First-principles data

MnNaRb2Br6 (I4/m, no. 87); r²SCAN+U; lead of parallel spins with both orders on one structure: 7.8 meV per magnetic atom; change of the lead of parallel spins for each 1% more volume: -0.10 meV per magnetic atom; excess volume of parallel spins over the opposed order: -0.03 %; size of the moments with parallel spins over that in the opposed order: 1.00
Heusler AlNbCo2 (Fm-3m, no. 225); r2SCAN; lead of parallel spins with both orders on one structure: 126.8 meV per magnetic atom; change of the lead of parallel spins for each 1% more volume: -3.03 meV per magnetic atom; excess volume of parallel spins over the opposed order: -0.93 %; size of the moments with parallel spins over that in the opposed order: 0.93
NiO (Fm-3m); r²SCAN+U; lead of parallel spins with both orders on one structure: -111.9 meV per magnetic atom; change of the lead of parallel spins for each 1% more volume: 3.35 meV per magnetic atom; excess volume of parallel spins over the opposed order: 1.32 %; size of the moments with parallel spins over that in the opposed order: 1.03
Mn2ScP2 (I4/mmm, no. 139); r2SCAN; lead of parallel spins with both orders on one structure: 110.9 meV per magnetic atom; change of the lead of parallel spins for each 1% more volume: -4.87 meV per magnetic atom; excess volume of parallel spins over the opposed order: -1.59 %; size of the moments with parallel spins over that in the opposed order: 0.94
CrMnBi2O6 (P1, no. 1); r²SCAN+U; lead of parallel spins with both orders on one structure: 3.2 meV per magnetic atom; change of the lead of parallel spins for each 1% more volume: 0.86 meV per magnetic atom; excess volume of parallel spins over the opposed order: 0.21 %; size of the moments with parallel spins over that in the opposed order: 1.01; size of the change in the lead of parallel spins for 1% more volume: 0.86 meV per magnetic atom; size of the change of volume that would bring the two orders level: 1.2 %
CrFeRb2F6 (I4/mmm, no. 139); r²SCAN+U; lead of parallel spins with both orders on one structure: -12.7 meV per magnetic atom; change of the lead of parallel spins for each 1% more volume: 0.97 meV per magnetic atom; excess volume of parallel spins over the opposed order: 0.37 %; size of the moments with parallel spins over that in the opposed order: 1.00; share of the antiparallel order's lead that 1% more volume takes away: 7.6 %; lead of the antiparallel order, with both orders on one structure: 13 meV per magnetic atom
YCrS3 (Pnma); r²SCAN+rVV10; lead of parallel spins with both orders on one structure: -0.6 meV per magnetic atom; change of the lead of parallel spins for each 1% more volume: 1.01 meV per magnetic atom; excess volume of parallel spins over the opposed order: 0.19 %; size of the moments with parallel spins over that in the opposed order: 1.02
C1b AuMnSb; r2SCAN; lead of parallel spins with both orders on one structure: -41.2 meV per magnetic atom; change of the lead of parallel spins for each 1% more volume: 2.11 meV per magnetic atom; size of the moments with parallel spins over that in the opposed order: 1.04; excess volume of parallel spins over the opposed order: 0.59 %
Pd2Co (Immm, no. 71); r2SCAN; lead of parallel spins with both orders on one structure: 75.9 meV per magnetic atom; change of the lead of parallel spins for each 1% more volume: -4.16 meV per magnetic atom; excess volume of parallel spins over the opposed order: -0.91 %; size of the moments with parallel spins over that in the opposed order: 1.11
cubic perovskite MnTlF3; r²SCAN+U; lead of parallel spins with both orders on one structure: -25.9 meV per magnetic atom; change of the lead of parallel spins for each 1% more volume: 1.45 meV per magnetic atom; excess volume of parallel spins over the opposed order: 0.40 %; size of the moments with parallel spins over that in the opposed order: 1.00; share of the antiparallel order's lead that 1% more volume takes away: 5.6 %; lead of the antiparallel order, with both orders on one structure: 26 meV per magnetic atom
FeI3 (P63/mcm, no. 193); r²SCAN+rVV10; lead of parallel spins with both orders on one structure: -45.5 meV per magnetic atom; change of the lead of parallel spins for each 1% more volume: 2.30 meV per magnetic atom; excess volume of parallel spins over the opposed order: 1.87 %; size of the moments with parallel spins over that in the opposed order: 1.01; share of the antiparallel order's lead that 1% more volume takes away: 5.1 %; lead of the antiparallel order, with both orders on one structure: 45 meV per magnetic atom
Mn2NiSbO6 (P1, no. 1); r²SCAN+U; lead of parallel spins with both orders on one structure: -21.9 meV per magnetic atom; change of the lead of parallel spins for each 1% more volume: 1.08 meV per magnetic atom; excess volume of parallel spins over the opposed order: 0.28 %; size of the moments with parallel spins over that in the opposed order: 1.01
ScMgMnCo3 (R3m); r2SCAN; lead of parallel spins with both orders on one structure: 77.9 meV per magnetic atom; change of the lead of parallel spins for each 1% more volume: -1.14 meV per magnetic atom; excess volume of parallel spins over the opposed order: -0.78 %; size of the moments with parallel spins over that in the opposed order: 1.05
rhombohedral FeF3; r²SCAN+rVV10; lead of parallel spins with both orders on one structure: -187.7 meV per magnetic atom; change of the lead of parallel spins for each 1% more volume: -1.31 meV per magnetic atom; excess volume of parallel spins over the opposed order: -1.38 %; size of the moments with parallel spins over that in the opposed order: 1.02; share of the antiparallel order's lead that 1% more volume takes away: -0.7 %; lead of the antiparallel order, with both orders on one structure: 188 meV per magnetic atom
Y2Co2Ga (Immm); r2SCAN; lead of parallel spins with both orders on one structure: 58.2 meV per magnetic atom; change of the lead of parallel spins for each 1% more volume: 1.61 meV per magnetic atom; excess volume of parallel spins over the opposed order: 0.63 %; size of the moments with parallel spins over that in the opposed order: 1.11
CrNiLa2O6 (P-1, no. 2); r²SCAN+U; lead of parallel spins with both orders on one structure: 10.5 meV per magnetic atom; change of the lead of parallel spins for each 1% more volume: -0.49 meV per magnetic atom; excess volume of parallel spins over the opposed order: -0.08 %; size of the moments with parallel spins over that in the opposed order: 1.02